Q: What does r2SCAN+rVV10 give for orthorhombic AgAsPtS2 (Cmc21)?
A: The mass density is 7.67 g/cc, the E_hull (compound itself excluded from the hull) is -7 meV/atom and the E_coh per atom is 4.07 eV per atom.

Q: What does r2SCAN give for MgCo5Al4 (C2/m)?
A: The mass density is 6.13 g/cc, the E_coh per atom is 4.34 eV per atom and the DOS at the Fermi level is 0.203 per eV per atom.

Q: What does rev-vdW-DF2 give for LiZrNF2 (P3m1)?
A: The mass density is 4.15 g/cc and the E_hull (compound itself excluded from the hull) is 214 meV/atom.

Measurements on AgGaP2Se6 (β, trigonal) find a density of 5.05 g/cm³ (calculated from lattice parameters, X-ray density).
Q: What does r2SCAN+rVV10 give for AgGaP2Se6 (P-31c)?
A: The mass density is 5.03 g/cc, the E_hull (compound itself excluded from the hull) is 6 meV/atom and the E_coh per atom is 3.22 eV per atom.

In experiments on I4Nb (α, Cmc21), the density is 5.64 g/cm³ (X-ray density).
Q: What does r2SCAN give for monoclinic I4Nb (Cc)?
A: The mass density is 5.25 g/cc, the E_hull (compound itself excluded from the hull) is 51 meV/atom and the E_coh per atom is 2.83 eV per atom.

Experiment gives BTi (Pnma) a density of 4.5 g/cm³ and a cohesive energy of 279 kcal/mol (298 K).
Task: estimate the PBE result for orthorhombic BTi (Pnma).
Answer: mass density 4.57 g/cc, E_hull (compound itself excluded from the hull) -18 meV/atom, E_coh per atom 6.61 eV per atom and DOS at the Fermi level 0.50 per eV per atom

Task: estimate the r2SCAN result for GdScGe (I4/mmm).
Answer: mass density 6.45 g/cc, E_hull (compound itself excluded from the hull) -47 meV/atom, E_coh per atom 4.82 eV per atom and DOS at the Fermi level 0.44 per eV per atom

Q: What does PBE give for trigonal Au2EuLi2 (P-3m1)?
A: The mass density is 7.86 g/cc, the E_hull (compound itself excluded from the hull) is 124 meV/atom, the E_coh per atom is 2.74 eV per atom and the DOS at the Fermi level is 0.59 per eV per atom.